Simulation summary

Calculations on tetragonal Ti2CoAl8 [P4/mmm] (fixed Zr2CoAl8 cell) with LDA yield a N(E) within ~0.4 eV of EF of 0.500 states/eV per atom.
With PBEsol, we obtain for HfZr3W4N4 [I4mm] a N(E) within ~0.4 eV of EF of 0.433 states/eV per atom, a Voigt–Reuss–Hill shear modulus of 157.3 GPa, a Young's modulus E in the Hill approximation of 397.5 GPa, an elastic stiffness coefficient c11 of 535.3 GPa, an elastic stiffness coefficient c12 of 112.7 GPa and an elastic stiffness coefficient c13 of 175.1 GPa.